DFT results

TiN (space group Fm-3m), added In atom, having taken the site of one Ti, which it pushed off
functional: DFT (r2SCAN)
QTAIM atomic charge q(In): 1.71 e
In site moment, m(In): 0 μB
trace of the relaxation volume tensor: 27.9 Å3
d_min(In-N): 2.19 Å

bare bixbyite In2O3(111), surface In atom (bonded to 5 O, and to S of the adsorbate; 1.2 Å below the adsorbate-free surface's top heavy atom) beside intact adsorbed EtSH, coverage 0.56 per nm²
functional: r²SCAN on r²SCAN+rVV10 geometries
remark: at best metastable, as a reacted form is lower
ground-state QTAIM charge of In: 1.87 e
final-state Bader charge of In, including the core-hole charge: 2.26 e

amorphous Si2N2O with 1.7 NH2, 3.4 OH and 3.4 NH per nm², In atom (bonded to 3 C, and to O of the surface) of intact adsorbed InMe3, coverage 0.85 per nm²
functional: r²SCAN on r²SCAN+rVV10 geometries
remark: one small patch, and a learned potential made the glass; the surface is metastable, as it has a lower form
ground-state QTAIM charge of In: 1.27 e
final-state Bader charge of In, including the core-hole charge: 1.65 e
Bader electrons gained by the adsorbate upon core-hole creation (overestimates the charge transfer): 0.12

TiSi2 (space group Cmcm), In on Ti's site
functional: DFT (r2SCAN)
QTAIM atomic charge q(In): 0.74 e
In site moment, m(In): 0 μB
trace of the relaxation volume tensor: 13.7 Å3
d_min(In-Si): 2.68 Å
d_min(In-Ti): 3.29 Å

zirconium mononitride (ZrN) (space group Fm-3m), indium-on-zirconium substitution (In_Zr)
functional: DFT (r2SCAN)
QTAIM atomic charge q(In): 1.64 e
In site moment, m(In): 0 μB
d_min(In-N): 2.29 Å

CuAu-I ordered InGaAs2 (space group P-4m2), S on As's site next to a vacancy of As, In and Ga in alternate (001) planes (the real alloy is mostly random), charge 0, atom: In with 1 Ga at 2.71 Å, 2 As at 2.79 to 2.80 Å and 1 In at 2.92 Å, part of the defect
functional: DFT (r2SCAN)
In Bader charge q (ground state): 0.41 e
change in In Bader charge relative to the perfect crystal: -0.30 e

ruthenium aluminide (RuAl) (space group Pm-3m), vacancy-mediated indium diffusion, replacing aluminum, with an aluminum-site vacancy as its partner
functional: DFT (r2SCAN)
remark: a structure wasn't relaxed in its final electronic state
Bader atomic charge of indium in the transition-state configuration: 0.51 e
In magnetic moment at the saddle point: 0 μB
transition-state relaxation volume: 8.4 Å3
shortest In-Ru interatomic distance at the saddle point: 2.64 Å
shortest In-Al interatomic distance at the saddle point: 2.97 Å

bare (110) face of InP, surface In atom (bonded to 3 P, and to N of the adsorbate; 0.1 Å below the adsorbate-free surface's top heavy atom) beside the adsorbed product of the step Ti(NMe2)4 → Ti(NMe2)3* + NMe2*, adsorbate coverage of 0.68 per nm²
functional: r²SCAN on r²SCAN+rVV10 geometries
remark: the product may have lower forms
ground-state QTAIM charge of In: 1.12 e
final-state Bader charge of In, including the core-hole charge: 1.30 e

zirconium diboride (ZrB2) (space group P6/mmm), indium-on-zirconium substitution (In_Zr)
functional: DFT (r2SCAN)
QTAIM atomic charge q(In): 1.11 e
In site moment, m(In): 0 μB
trace of the relaxation volume tensor: 1.5 Å3
d_min(In-B): 2.58 Å
d_min(In-Zr): 3.15 Å

purple gold (AuAl2) (space group Fm-3m), vacancy-mediated indium diffusion, replacing aluminum, with an aluminum-site vacancy as its partner
functional: DFT (r2SCAN)
Bader atomic charge of indium in the transition-state configuration: 0.55 e
In magnetic moment at the saddle point: 0 μB
transition-state relaxation volume: 8.9 Å3
shortest In-Au interatomic distance at the saddle point: 2.70 Å
shortest In-Al interatomic distance at the saddle point: 3.03 Å